Computed values

monoclinic Hf$_{0.5}$Zr$_{0.5}$O$_2$, space group P21/c, anion-doped with nitrogen (3.12% of anion sites) and containing 1.56% compensating oxygen vacancies, epitaxially strained to the (001) plane of the polar phase at -2% biaxial strain, in its own lowest-energy orientation, single Hf$_{16}$Zr$_{16}$O$_{61}$N$_2$ SQS | r2SCAN+rVV10 | density (ρ): 8.179 g/cc | effective polar-mode frequency: 369 cm-1
Zn/W co-substituted wurtzite GaN with cation-site fractions of 37.5% Zn and 12.5% W, zero external stress, random alloy modelled by one Ga$_{24}$Zn$_{18}$W$_6$N$_{48}$ SQS | r2SCAN+rVV10 | density (ρ): 6.712 g/cc
Al3Sc in Pm-3m, randomly placed Cu atoms on Al sites, 5.8 per 100 lattice sites, or 8% of the Al sites | PBEsol | D$_{calc}$: 3.35 g/cc | ΔV/V$_0$ vs. the defect-free crystal with equal site count (uncertainty ≥ 0.5 percentage points): -1.6 %
Al3Zr in I4/mmm, randomly placed interstitial F atoms, D023 structure, 5.8 per 100 lattice sites | PBEsol | D$_{calc}$: 4.13 g/cc | ΔV/V$_0$ vs. the defect-free crystal with equal site count (uncertainty ≥ 0.5 percentage points): 4.0 %
solid Ru(C11H19Si)2 (C11H19Si has SMILES CC1(C)C=C[C-]([Si](C)(C)C)C=C1), hypothetical molecular crystal isostructural with its iron counterpart, space group P21/c, 8 formula units per primitive cell | rev-vdW-DF2 | D$_{calc}$: 1.311 g/cc | lattice parameter (unique axis): 11.162 Å
monoclinic (P21/c) HfO2 with Ca on 6.25% of the cation sites and W on 6.25% of the cation sites, stress-free, one quasi-random Hf28Ca2W2O64 cell | r2SCAN+rVV10 | density (ρ): 9.778 g/cc | effective polar-mode frequency: 335 cm-1
solid Ru(C17H29)(C13H19) (C17H29 has SMILES CC(C)(C)c1cc(C(C)(C)C)[c-](C(C)(C)C)c1, C13H19 has SMILES C=C(C)[CH-]C1=CCC2CC1C2(C)C), molecular crystal, space group P212121, 4 formula units per primitive cell, hypothetical structure by analogy with the iron compound | rev-vdW-DF2 | D$_{calc}$: 1.296 g/cc | smallest lattice constant: 9.520 Å | intermediate lattice parameter: 14.814 Å | largest of the lattice parameters a, b and c: 18.525 Å
amorphous InSiO_x with In/Si = 14/1 (atomic ratio) | r²SCAN (remark: a learned potential made the glass; this method missed its lab check) | density: 6.66 g/cm³
Fe-substituted wurtzite AlN (25% cation-site substitution), zero external stress, random alloy modelled by one Al$_{36}$Fe$_{12}$N$_{48}$ SQS | r2SCAN+rVV10 (remark: an electronic state is unsure) | density (ρ): 3.733 g/cc
solid Mg2(C10H18N2P)4 (C10H18N2P has SMILES CC(C)(C)c1n[n-]c(C(C)(C)C)p1), molecular crystal, space group P21/c, 2 formula units per primitive cell, an ordered model of a disordered crystal | rev-vdW-DF2 | D$_{calc}$: 1.163 g/cc | lattice parameter (unique axis): 12.912 Å
ZrSi$_2$ in Cmcm, Si randomly substituted for Zr, concentration 35% on the zirconium sublattice, 11.8 per 100 sites overall | PBEsol (remark: the lattice partly rebuilt itself on relaxing; not fully relaxed) | D$_{calc}$: 4.24 g/cc | ΔV/V$_0$ vs. the defect-free crystal with equal site count (uncertainty ≥ 0.5 percentage points): 0.1 %
Ti$_3$Al in P6$_3$/mmc, randomly distributed Al vacancies, concentration 25% on the aluminum sublattice, 6.2 per 100 sites overall | PBEsol (remark: the lattice partly rebuilt itself on relaxing; a cell changed shape, which a film might not allow; not fully relaxed) | D$_{calc}$: 4.36 g/cc | ΔV/V$_0$ vs. the defect-free crystal with equal site count (uncertainty ≥ 0.5 percentage points): -3.5 %